compound  space group  system  method  remark  result
AgCuAl2Se4  I-42m  -  r2SCAN  -  maximum Pockels coefficient r_max 0.17 pm/V; maximum n³r 2.82 pm/V; maximum electro-optic figure of merit n³r/ε (ε along the field) 0.34 pm/V
CdAl2SeS3  P1  -  r2SCAN  -  rms vibrational amplitude of cadmium along a single axis at T = 0 K 0.046 Å; rms vibrational amplitude of aluminum along a single axis at T = 0 K 0.052 Å; rms vibrational amplitude of selenium along a single axis at T = 0 K 0.044 Å; rms vibrational amplitude of sulfur along a single axis at T = 0 K 0.054 Å
Tl2HgI2Br2  Ama2  -  r2SCAN+rVV10  -  EFG Vzz (Hg) -11.4 ×10²¹ V/m²; asymmetry parameter of the electric field gradient at Hg 0.46; absolute value of the nuclear quadrupole coupling constant of mercury 106 MHz; max. NQR freq. (Hg) 55.0 MHz
CaPtGe2  Immm  -  r2SCAN + spin-orbit coupling  The undoped crystal's own electrons and holes change the coefficient by 10 μV/K or more up to 10²¹ per cm³ at 300 K, up to 10²¹ at 600 K and up to 10²¹ at 900 K, and the second set's often at heavier doping and lower temperature too. Those values, of which some even have their sign reversed, hang on the overlap, and on giving electrons and holes the same relaxation time. HSE06 gives these bands no gap  intrinsic Seebeck coefficient along the a axis at 600 K -4 uV/K
NbCrFe  Amm2  -  r2SCAN + spin-orbit coupling  -  magnetocrystalline anisotropy coefficient 0.23 MJ/m³; MAE 0.029 meV per magnetic atom
Ag2CdF6  P-1  -  r2SCAN shifted to the HSE06 gap  -  lowest photon energy with direct absorption coefficient α_dir ≥ 1 μm⁻¹ 2.94 eV; calculated absorption onset energy minus bandgap 0.08 eV; lowest photon energy with direct absorption coefficient α_dir ≥ 10 μm⁻¹ 2.96 eV; direct absorption coefficient at 589 nm 0.00 per μm; theoretical maximum power conversion efficiency of a 0.5 μm thick solar cell from direct absorption 5.2 %
RbNaHg2Br6  R-3  -  r2SCAN+rVV10  -  EFG Vzz (Hg) 0.75 ×10²¹ V/m²; asymmetry parameter of the electric field gradient at Hg 0.00; absolute value of the nuclear quadrupole coupling constant of mercury 7.02 MHz; max. NQR freq. (Hg) 3.51 MHz
HIO3  P2_12_12_1  temperature: 300 K  r2SCAN+rVV10  -  phonon frequency at 90% of cumulative κ_lat (grain size 100 nm) 205 cm⁻¹
hexagonal GeO2  -  fluorine incorporated on the oxygen sublattice neighboring phosphorus incorporated on the germanium sublattice  HSE06  F_O–P_Ge(0) has rearranged away from the named sites  magnetic moment (q = 0) 0 μ_B
La2Au2Zn3  C2/m  -  r2SCAN  -  EFG Vzz (Au) -16.3 ×10²¹ V/m²; asymmetry parameter of the electric field gradient at Au 0.72; absolute value of the nuclear quadrupole coupling constant of gold 216 MHz; max. NQR freq. (Au) 117 MHz
4H-SiC channel with an a-Al0.8B0.2O1.5 dielectric  -  -  r2SCAN  a learned potential made the glass  gate insulator density ρ_ins 2.588 g/cm^3; ε∞ of the gate dielectric 2.469
Ag2InAlTe4  I-4  -  r2SCAN+rVV10 and r2SCAN  -  polaron-renormalized hole effective mass 0.48 m_e